Simulation summary

When the (110) surface of Cu2CdSiSe4 (Pmn21) (ending in CdSe over CuSe) is calculated with r²SCAN, the tensile surface stress averaged over directions is -0.3 N/m.